Calculated properties

gallium nitride (P63mc), wurtzite phase, tensile loading along [2-1-10] at a fixed pressure of −2 GPa, remaining stresses relaxed, stress and strain measured from the hydrostatically loaded crystal / r2SCAN meta-GGA / interatomic distance of the most elongated Ga-N neighbor pair at 12.5% strain in tension: 2.052 Å / interatomic distance of the most elongated Ga-N neighbor pair at 15% strain in tension: 2.076 Å / interatomic distance of the most elongated Ga-N neighbor pair at 17.5% strain in tension: 2.101 Å / interatomic distance of the most elongated Ga-N neighbor pair at 20% strain in tension: 2.126 Å / interatomic distance of the most elongated Ga-N neighbor pair at 22.5% strain in tension: 2.153 Å / interatomic distance of the most elongated Ga-N neighbor pair at 25% strain in tension: 2.179 Å
bare (110) face of RuAl, surface Ru atom (bonded to H, 6 Al and 4 Ru; level with the adsorbate-free surface's top heavy atom; one of 2 alike) beside reacted SiH3 (split into SiH (on Ru) and 2 × H (on Ru)), adsorbed at a surface density of 1.00 × 10¹⁴ per cm² / PBEsol ΔSCF on r2SCAN+rVV10 geometries (remark: its lab check passed, but had no case like this; other products may be lower) / Ru 3d5/2 relative binding energy (substrate line set to zero): -0.05 eV
amorphous Al2O3 surface bearing 7.2 OH groups per nm², trimethylaluminium adsorbed on a full inhibitor layer of aniline (bound by aniline + OH* → C6H6N* + H2O; 4.5 per nm²), less one molecule per cell,, in-plane cell area 1.11 nm², pressure of the gas 10 Pa / transition-state theory on optB88-vdW//r2SCAN+rVV10 (remark: not checked against measurements; one patch of a glass that a learned potential made; the slab has a lower form; with estimated vibrations) / log10 of the equilibrium fractional coverage of the molecular (non-dissociated) precursor state at 250 °C, ignoring its reactions: -2.2
diffusion of the Si vacancy along the (114)[1-10] symmetric tilt grain boundary in C11b WSi2 / RPBE (remark: not checked against measurements) / migration barrier along [1-10]: 0.40 eV / migration barrier along [22-1]: 2.10 eV / lowest-direction migration energy relative to bulk: -0.23 eV / migration barrier in the easiest direction minus the bulk's, plus the segregation energy: -2.11 eV
Al0.75Sc0.25N (wurtzite, bulk), ordered alloy with zigzag chains of the rarer cation, stress-free / HSE06 on r2SCAN+rVV10 geometries (remark: not checked against measurements) / computed band-gap energy: 5.05 eV
octafluorocyclobutane adsorbed on a free sheet of graphene, coverage 0.77 × 10¹⁴ cm⁻², molecular state / RPBE-D3//r2SCAN+rVV10 (remark: not checked against measurements) / Ead (negative values indicate attraction to the surface): -0.21 eV
amorphous SiO2 with 4.1 F per nm², reaction RuO4 → RuO4 (which only trades O with the surface, and is left with no bond to it), 1.45 nm² cell, gas at 10 Pa / transition-state theory on r2SCAN+rVV10 (remark: this method missed its lab check on sticking probabilities; a product has no bond to the surface, and might desorb; one patch of a glass that a learned potential made; other bonds change too; the slab has a lower form; with estimated vibrations) / lg(r_net / s⁻¹) per site, competing pathways excluded, T = 150 °C: -22.4 / lg(r_net / s⁻¹) per site, competing pathways excluded, T = 250 °C: -18.1 / lg(r_net / s⁻¹) per site, competing pathways excluded, T = 350 °C: -15.2 / lg(r_net / s⁻¹) per site, competing pathways excluded, T = 450 °C: -13.1
fluorinated m-HfO2(001) with 7.6 bridging F/nm², C atom (in C3H9Si; bonded to 3 H and Si; C-Si 1.86 Å; one of 2 alike) of reacted SiMe3Cl (split into C3H9Si (on O) and Cl (on Hf)), adsorbed at a surface density of 0.95 × 10¹⁴ per cm² / HSE06 ΔSCF on r2SCAN+rVV10 geometries (remark: not checked against measurements; one of several forms of this termination; the surface is metastable, as it has a lower form; other products may be lower) / C 1s binding energy shift relative to C bonded to 3 H and one Si in gas-phase SiMe3Cl: -0.81 eV
gaseous MoCp2Cl2, name: dichlorobis(cyclopentadienyl)molybdenum / B2GP-PLYP-D3(BJ)//ωB97X-D3(BJ) (remark: not checked against measurements) / vertical ionization energy: 6.81 eV / AIE: 6.50 eV / vertical electron affinity (VEA): 0.00 eV / AEA (anion consists of loosely bound fragments): 1.39 eV / anion vertical detachment energy (anion consists of loosely bound fragments): 3.25 eV
bare Cu(111), reaction [C6H6N]* + Ru(EtCp)2 → EtCp* + [C6H6N]Ru(EtCp) (Ru(EtCp)2 = bis(ethylcyclopentadienyl)ruthenium) at a full inhibitor layer of aniline (bound by aniline → C6H6N* + ½ H2; 5.4 per nm²), 1.48 nm² cell / rev-vdW-DF2//r2SCAN+rVV10 (remark: not checked against measurements; a surface atom is drawn up, over an unknown barrier; from a constrained structure, not a true saddle) / transition-state energy relative to the separated reactants: 2.62 eV / barrier height measured from the adsorbed state: 3.04 eV
bcc Mo(110) / 9 atomic planes of O-terminated monoclinic MoO2(010) / bcc W(110) junction, stacking sequence from the bottom, 12:3:12 surface-cell match, coherency strain at most 3.8%, relative azimuthal rotation of close-packed rows between neighbours 12° then 12° / PBEsol + Landauer transport (remark: the same calculation in r2SCAN missed its lab check on sharp joins of pure metals; an idealized interface; a layer is distorted or partly rebuilt; its magnetic state is unsure; a lower structure may exist) / Sharvin-corrected specific resistance: 3.85 fΩ m² / average electron reflection coefficient, incident from the bottom Mo: 82.9 % / average probability that an electron coming from the upper W is reflected: 77.2 % / Landauer conductance per unit area: 0.2079 ×10¹⁵ S/m²
Si–Si bond cleavage by water in the Si cluster model Si(OH)3-SiH3 in the aqueous phase, no further explicit waters, etchant at 1 mol/L, direct path with no adduct / r2SCAN-D4/SMD//B3LYP-D4 (remark: this method missed its lab check; the change with temperature is unreliable) / lg(k/s⁻¹) per bond from Eyring theory in pure H2O at 80 °C: -9.4 / lg(k/s⁻¹) per bond from Eyring theory in pure H2O at 160 °C: -6.0
polar orthorhombic ZrO2 with both Ge substitution (6.25% of cation sites) and uncompensated O-site vacancies (1.56% of O sites), 0 GPa, one Zr30Ge2O63 quasirandom supercell, spatially uniform +P to −P switching, cross-plane oxygen motion through Pbcm / r2SCAN+rVV10 / average displacement of the anions with respect to the cations: 0.761 Å / effective charge of an anion over its travel: -2.05 e
aqueous conversion of [Cu(C6H12NO4)(H2O)] (roughly tetrahedral, singlet, ligand bound by 1 alcohol OH, 1 amine N and 1 carboxyl O, protonated at alcohol O and coordinated alcohol O) to [Cu(C6H12NO4)(H2O)2] (tetrahedral, singlet, ligand bound by 1 amine N and 1 carboxyl O, protonated at alcohol O ×2), balanced by liquid water; ligand, in any protonation state: bicinate / LC-ωPBE-D3(BJ)/SMD//B3LYP-D4 with no outer waters (remark: not checked against measurements) / change in standard Gibbs free energy at 25 °C: 29.6 kJ/mol
Mg-doped tetragonal (P42/nmc) ZrO2 with Mg on 6.25% of cation sites and compensating vacancies on 3.12% of O sites, on a (111) polar-phase template at +2% epitaxial strain, in its own energetically favored orientation, one Zr30Mg2O62 quasirandom configuration / r2SCAN+rVV10 (remark: the tetragonal cell is distorted, and is tetragonal only on average) / Q_Bader(Mg), mean: 1.77 e / Q_Bader(Zr), mean: 2.69 e / Q_Bader(O), mean: -1.36 e
beta-silicon nitride (P63/m), Mg_Si–H_i center, charge 0, spin 1/2, about Cs symmetry, nucleus: Si with 4 N at 1.72 to 1.74 Å, 1.74 Å from the atom with the most spin / HSE06 hybrid DFT (remark: the isotropic part lacks core polarization) / ²⁹Si principal hyperfine coupling constant (smallest in magnitude): 27.0 MHz / median-magnitude eigenvalue of A(²⁹Si): 27.5 MHz / ²⁹Si A-tensor eigenvalue of greatest magnitude: 27.8 MHz